Calculated properties

[r2SCAN+rVV10] SiO2(101) (α-cristobalite, 4.9 single silanols/nm²), reaction O-GeCl3* + H2O → O-GeCl2(OH)* + HCl (co-reactant's ligand exchange; following O-H* + GeCl4 → O-GeCl3* + HCl; the grafted Ge is bonded to one O of the surface), lateral cell size 1.63 nm² (remark: charges from the smooth valence density): q_Bader(reacting Ge) at the TS = 2.22 e, q_Bader(reacting Cl) at the TS = -0.66 e
[r2SCAN+rVV10] bare GeO2 rutile (110), etch step CF4(g) → CF3 (on 1 O) + F (on 1 Ge) (CF4 breaking its C-F bond), 1.07 nm² slab model (remark: sensitive to the slab's thickness; charges from the smooth valence density): net Bader charge on the Ge atom involved in the reaction at the transition state = 2.60 e, net Bader charge on the O atom involved in the reaction at the transition state = -1.22 e, net Bader charge on the C atom involved in the reaction at the transition state = 2.60 e, net Bader charge on the F atom involved in the reaction at the transition state = -0.72 e